Calculated properties

At the TASK on r²SCAN+rVV10 geometries level, γ-InSe in space group R3m with P on 2% of its Se sites, N(P) = 3.4×10²⁰ cm⁻³ (bulk van der Waals crystal, ordered neutral dopants on the site next to 3 In in the layer's lower half along z, lattice fixed at undoped-host r2SCAN+rVV10 values, 3m site, without spin-orbit coupling) (remark: not checked against measurements; another form is close in energy, and other methods may prefer it) shows a band-unfolding weight on the Fermi surface of 70 %, a P contribution to the band at the Fermi level of 13 % and a host band weight on the substitution site before doping (at the Fermi surface) of 1.5 %.

At the rev-vdW-DF2 level, an ordered monolayer of the alcohol C18H38O (R-OH → RO* + ½ H2, R = octadecyl) on bare (100)-oriented TiN surface (areal density 3.2 nm⁻², 2-molecule supercell) shows a number of gauche torsions along the tails, N_g of 0 per cell, an average number of bonds between adsorbate and surface, N_b of 1 per molecule and an average distance from the adsorbate's O to the surface Ti atoms it is bonded to of 1.85 Å.

At the LDA level, HfO2 (polar orthorhombic Pca2₁) doped with In on 6.25% of the cation sublattice and charge-balanced by vacancies on 1.56% of O sites ((001) thin film, -2% epitaxial strain, one Hf30In2O63 SQS supercell, lowest unconstrained path found for ferroelectric switching of 32 f.u.) (remark: not checked against measurements) shows a barrier height for polarization switching of 35.1 meV per formula unit.

At the HSE06 level, the Se-O pair (Se_As–O_As) in As1 Ga1 (charge +1, spin 1/2, about Cs symmetry, nucleus: As with 4 Ga at 2.45 to 2.46 Å, 6.22 Å from the atom with the most spin, mean of 2 alike) (remark: this charge is never the stable one; rough, as it's sensitive to the k-mesh) shows an eQV_zz/h at the ⁷⁵As nucleus of -6.00 MHz and an asymmetry of the EFG tensor of 0.40.

At the HSE06 + a hydrogenic model with r²SCAN's band mass level, the Li interstitial (Li_i) in rhombohedral Sb2Te3 (#166) (remark: an unsure finite-size correction; a lower state may be missing; spin-orbit coupling matters here, and is left out; this method missed its lab check) shows a transition level ε(+1/0) measured from the VBM of 0.47 eV and a transition level ε(+1/0) measured down from the CBM of 0.00 eV.

According to HSE06 ΔSCF on r²SCAN+rVV10 geometries, a surface Zn atom (bonded to 4 O; 1.3 Å below the adsorbate-free surface's top heavy atom; one of 2 alike) beside reacted iPrOH (split into C3H7O (on Zn) and H (on O)) on hydroxylated wz-ZnO(0001) (5.6 μ-OH nm⁻²) (θ = 0.92 nm⁻²) (remark: the slab has an unscreened polarization field; the slab's own field lowers the top's lines by roughly 0.2 eV against the substrate's; other products may be lower) has a Zn 2p3/2 binding energy shift relative to the substrate peak of 0.73 eV.

At the PBEsol level, scandium- and chlorine-doped tetragonal ZrO2 (space group P42/nmc) with Sc on 6.25% of the cation sites and Cl on 3.12% of the anion sites (zero stress, one Zr30Sc2O62Cl2 special quasirandom structure (SQS)) (remark: not checked against measurements; the tetragonal cell is distorted, and is tetragonal only on average) shows a shortest pseudocubic lattice parameter of 5.102 Å, an intermediate pseudo-cubic cell parameter of 5.119 Å and a longest pseudocubic lattice parameter of 5.240 Å.

At the r²SCAN level, an O atom (bonded to 1 In, 1 Ga and 1 Zn; 3.23 Å from the defect) at interstitial H (charge -1; as H on metal; nearest metals In at 1.8 Å, Ga at 2.2 Å, Ga at 2.5 Å, Ga at 2.7 Å and In at 2.8 Å) in amorphous indium gallium zinc oxide with an atomic ratio of In:Ga:Zn = 1:4:1 (remark: such values missed their lab check; a learned potential made the glass; usually not the lowest form at this charge; includes a lasting rearrangement of the glass) shows a C_Q (e²qQ/h) of ¹⁷O of 4.74 MHz and an asymmetry η_Q of the quadrupole coupling tensor of 0.60.

According to r²SCAN, an O atom (bonded to 3 Ga; 3.74 Å from the defect) at interstitial H (charge -1; as a hydroxyl; nearest metals Ga at 2.3 Å, Ga at 2.4 Å, Ga at 2.4 Å, Zn at 2.7 Å and Ga at 3.1 Å) in amorphous Ga-Zn-O with Ga:Zn = 5:1 (remark: such values missed their lab check; a learned potential made the glass; metals trap two of the electrons; includes a lasting rearrangement of the glass) has a C_Q (e²qQ/h) of ¹⁷O of 6.28 MHz and an asymmetry η_Q of the quadrupole coupling tensor of 0.75.

According to r²SCAN+rVV10//rev-vdW-DF2, Cl loss from Nb(CH3)3Cl2* to give Nb(CH3)3Cl* and Cl* on the Si-terminated (10-12) facet of NbSi2 already carrying 5.2 I adatoms per nm² (surface cell area 1.53 nm²) (remark: the same calculation in rev-vdW-DF2 missed its lab check on clean surfaces' barriers; the surface itself rearranges; the layer rearranges into a higher form than its reference, and a lower one may exist; it binds differently on the clean surface) has a TS energy shift, covered minus clean surface, gas-referenced of 2.68 eV.

According to rev-vdW-DF2, the surface reaction Ru(CH2CHCHCH2)(CO)3(ads) → Ru(CH2CHCHCH2)(CO)2(ads) + CO(ads) on Ru(0001) at an initial CO coverage of 7.5 nm⁻² (surface cell area 1.59 nm²) (remark: this method missed its lab check on clean surfaces' barriers; the saddle has no imaginary mode on a rigid slab; it binds differently on the clean surface) has a TS energy shift, covered minus clean surface, gas-referenced of 0.41 eV.

At the r²SCAN+rVV10 level, a single Ir adatom on bare monoclinic ZrO2(-111) (unreacted with the surface) (remark: this method missed its lab check; rests on an intact structure that is metastable against reacting with the surface) shows an atomic binding energy to the surface, referenced to the atom in vacuum (positive if bound) of 3.11 eV.

At the RPBE//rev-vdW-DF2 level, the reaction Ni(Me-amd)2(g) + 4 HCOOH(g) → Ni(s) + 4 HCN(g) + 8 CO(g) + 11 H2(g) (Me-amd: N,N'-dimethylacetamidinate) (remark: this method missed its lab check, putting depositions too far uphill) shows an E_elec(products) − E_elec(reactants) of 13.91 eV, a thermodynamic driving force as ΔG of reaction at 200 °C, each gas at 1 bar of -0.84 eV, a thermodynamic driving force as ΔG of reaction at 300 °C, each gas at 1 bar of -3.31 eV and a thermodynamic driving force as ΔG of reaction at 400 °C, each gas at 1 bar of -5.78 eV.

According to LAK on r²SCAN geometries, an O atom (bonded to 1 In and 2 Zn; 3.40 Å from the defect) at an O vacancy (charge 0; the missing O was bonded to 2 In and 1 Ga; nearest metals In at 1.3 Å, In at 1.9 Å, Ga at 2.6 Å, Zn at 3.1 Å and In at 3.9 Å) in amorphous indium gallium zinc oxide with an atomic ratio of In:Ga:Zn = 4:1:1 (remark: such values missed their lab check; a learned potential made the glass) has a C_Q (e²qQ/h) of ¹⁷O of 5.00 MHz.

At the PBEsol on rescaled r²SCAN geometries level, a freestanding nanowire (growth direction [001], diameter 1.51 nm) of Ni1 Si1 (#62) (84 atoms per unit cell, composition Ni42Si42) (remark: partly reconstructed from the ideal cut) shows a density of states at the Fermi level of 0.366 states/(eV atom).

According to r²SCAN+rVV10, an F atom (bonded to W; F-W 1.82 Å) of intact adsorbed WF6 on fluorinated m-HfO2(-111) slab with 18.3 F atoms per nm² of surface (θ = 0.76 nm⁻²) (remark: the surface is metastable, as it has a lower form; a bond of the surface opens) has a height along the surface normal, measured from the adsorbate-free slab's topmost heavy atom of 3.7 Å.

According to r²SCAN on a learned potential's geometries, one fluorine atom introduced into the amorphous Ru72B28 structure (avg. across cells) (remark: a learned potential made the glass) has a mean hop length along the easiest spanning path of 1.3 Å.

According to HSE06 ΔSCF on r²SCAN+rVV10 geometries, a C atom (in C2H6GaO; bonded to 3 H and O) of the adsorbed product of the step O-GaMe2* + N2O → O-GaMe(OMe)* + N2 (earlier: GaMe3 binds at O-H and loses Me as CH4) on hydroxyl-covered β-Ga2O3(010) slab with 5.8 terminal and 5.8 bridging OH per nm² of surface (θ = 0.73 nm⁻²) (remark: its lab check passed, but had no case like this; the product may have lower forms) has a C 1s binding energy (referenced to the vacuum level of the adsorbate-free surface, calibrated to one measured line) of 291.40 eV.

According to r²SCAN, a Ga atom (bonded to 4 O at 1.85 to 1.91 Å) (the lower in coupling of 2 such) in amorphous In-Ga-Zn oxide (In:Ga:Zn = 1:2:1) (defect-free, quenched sample 5) (remark: such values missed their lab check; a learned potential made the glass) has a quadrupole interaction constant C_Q of the ⁷¹Ga nucleus of 20.3 MHz and an asymmetry η_Q of the quadrupole coupling tensor of 0.50.

At the LDA level, a (001) superlattice of perovskite SrTiO3 and LaScO3 (1 and 1 cation planes in turn, stress-free) (remark: not checked against measurements) shows a ΔE vs. 0.5 SrTiO3 (perovskite) + 0.5 LaScO3 (perovskite) of 87.3 meV per formula unit.

According to HSE06, As on N's site next to Fe on Ga's site in wurtzite GaN (P63mc) (in its lowest form at each charge) (remark: not checked against measurements) has a change in defect formation energy at -1.5% volumetric strain under hydrostatic deformation, charge state 0 of 328 meV, a change in defect formation energy at +1.5% volumetric strain under hydrostatic deformation, charge state 0 of -320 meV, a strain-induced shift in formation energy under -2% in-plane biaxial strain on (001), charge state q = 0 of 714 meV, a strain-induced shift in formation energy under +2% in-plane biaxial strain on (001), charge state q = 0 of -699 meV, a formation enthalpy change of the defect in charge state 0 with uniaxial loading along [100] to -1% strain, preferred orientation of 119 meV and a formation enthalpy change of the defect in charge state 0 with uniaxial loading along [100] to +1% strain, preferred orientation of -122 meV.

According to LDA, perovskite (BaZrO3)_8 containing 1 substitutional Si at Zr positions (stress-relaxed, space-group P1, pseudocubic axes a ≤ b ≤ c, single-domain at 0 K, constant-strain conditions) (remark: the same calculation in r2SCAN+rVV10 missed its lab check; a very soft mode makes the permittivity uncertain along one axis; functionals disagree over twofold along one direction; functionals disagree on how polar it is) has an orientationally averaged static dielectric constant of 182, a static dielectric constant along a of 136, a zero-frequency dielectric constant for E ∥ b of 199 and a static permittivity parallel to the c axis of 211.

At the r²SCAN level, Mo on Al's site in Al8SbAs7 (F-43m) (an ordered alloy, on the 16e site with 3 As + 1 Sb neighbours at a mean 2.49 Å) (remark: the spin is unsure) shows a number of unpaired electrons (q = +1) of 2, a number of unpaired electrons (q = 0) of 3, a Mo local moment for q = +1 (PAW sphere) of 1.77 Bohr magnetons and a Mo local moment for q = 0 (PAW sphere) of 2.32 Bohr magnetons.

According to transition-state theory with Eckart tunneling on PW6B95-D3(BJ)//ωB97X-D3(BJ), the gas-phase oxidative-addition pathway from Co(CO)3 + CH3OH to CoH(CH3O)(CO)3 (remark: the same calculation in ωB97M-V missed its lab check on rates; may be far slower at low pressure) has a log10 rate constant (cm3 molecule-1 s-1, 100 °C, high-P limit) of -28.2, a log10 rate constant (cm3 molecule-1 s-1, 200 °C, high-P limit) of -25.2, a log10 rate constant (cm3 molecule-1 s-1, 300 °C, high-P limit) of -23.1 and a log10 rate constant (cm3 molecule-1 s-1, 400 °C, high-P limit) of -21.7.

At the HSE06-D3(BJ)//r²SCAN+rVV10 level, the reaction Zr-O-H* + ZrCl4 → Zr-O-ZrCl3* + HCl (next cycle's ligand exchange; following O-H* + ZrCl4 → O-ZrCl3* + HCl and then O-ZrCl3* + H2O → O-ZrCl2(OH)* + HCl and then O-ZrCl2(OH)* + H2O → O-ZrCl(OH)2* + HCl and then O-ZrCl(OH)2* + H2O → O-Zr(OH)3* + HCl; the grafted Zr is bonded to one O and one OH of the surface) on (101) surface of α-cristobalite SiO2 with 4.9 Q³ silanols per nm² (1.63 nm² supercell) (remark: not checked against measurements) shows an initial-state adsorption energy ΔE_ads (negative if energetically favourable) of -1.94 eV, a ΔE_rxn (separated reactants → separated products) of -0.54 eV, a ΔE_rxn (separated reactants → separated products, best site found) of -0.83 eV, an energy of reaction with all products still adsorbed, relative to the isolated reactants of -0.87 eV and an E_des of the gas-phase product of 0.33 eV.

According to r²SCAN+rVV10, one Zr atom on free-standing monolayer GaS with one S vacancy in the upper face (remark: not checked against measurements; may not be converged; leaving the opening costs more; a lower state that displaces an atom of the sheet isn't counted) has a through-plane migration barrier across the sheet from the deepest site of 1.52 eV.

According to ωB97X-D3(BJ), gaseous Mo(NH3)⁻ (sextet, in loosely held pieces, anion of: amminemolybdenum) has a ZPE of 0.953 eV, a smallest harmonic wavenumber of 61 cm^-1 and a highest vibrational frequency in the harmonic approximation of 3568 cm^-1.

At the PBEsol on HSE06 geometries level, Se on Si's site next to interstitial Cl in diamond cubic Si (Fd-3m) (charge 0, spin 1/2, about Cs symmetry, nucleus: Si with 4 Si at 2.35 to 2.37 Å, 5.82 Å from the atom with the most spin, mean of 2 alike) (remark: probably depends on the cell's size; sensitive to the k-mesh) shows a spin density integrated over the atom's Voronoi cell of 0.006 electrons.

According to TASK on r²SCAN geometries, cubic BN (F-43m) doped with Se on 6.25% of the N sites (5.3×10²¹ cm⁻³) (neutral dopants in a periodic supercell, undoped r2SCAN lattice parameters, without SOC) (remark: the same calculation in HSE06 missed its lab check) has a calculated Δ(E_C − E_V) on doping for the host-like band edges of -0.829 eV.

At the r²SCAN level, Pb-doped In2O3 (Ia-3, 4.8×10²⁰ cm⁻³, 1.56% of In sites substituted) (charge-neutral periodic doping, site bonded to 6 oxygen atoms, cell fixed to the undoped r2SCAN lattice, dopant site symmetry 2, no spin-orbit interaction) (remark: not checked against measurements; another form is close in energy, and other methods may prefer it; one dopant per cell can't show mixed charge states) shows a number of free electrons per dopant atom of 1.

According to PBEsol, the band of the bend of OH bonded to two Zn (mixed with the bend of OH bonded to Ga and In; the lower in wavenumber of 2 such; one mode per cell) at the reacting site after the step O-SiH2(NEt2)* + H2O → O-SiH2(OH)* + HNEt2 (earlier: SiH2(NEt2)2 binds at O-H and loses NEt2 as HNEt2) on a-InGaZnO4 with 6.9 surface OH sites per nm² (cell area 1.2 nm²) (remark: not checked against measurements; one small patch, and a learned potential made the glass; the product may have lower forms) has an IR intensity per cell with the field normal to the surface of 1.9 km/mol.

According to r²SCAN, vacancy-mediated migration of Sn in Al1 C1 Ti2 (#194) (Al-site substitutional–vacancy pair, vacancy also on the Al site) has a magnetic moment of Sn at the transition state of 0.01 Bohr magnetons, a saddle-point relaxation volume of 5.6 Å3, a closest Sn-Ti contact in the saddle-point configuration of 2.87 Å and a closest Sn-Al contact in the saddle-point configuration of 3.11 Å.